Q: What does r2SCAN-L give for orthorhombic intermetallic W₂RuPt₃Ni₂ [Fmmm, #69]?
A: The N(E) within ~0.4 eV of E_F is 1.063 states/eV per atom.

Task: estimate the PBEsol result for tetragonal intermetallic RhZnAl₄ [I4₁/amd, #141].
Answer: N(E) within ~0.4 eV of E_F 0.376 states/eV per atom, Voigt–Reuss–Hill shear modulus 43.60 GPa, E_VRH 114.2 GPa, elastic stiffness c11 139.7 GPa, elastic stiffness c12 78.32 GPa and elastic stiffness c13 76.33 GPa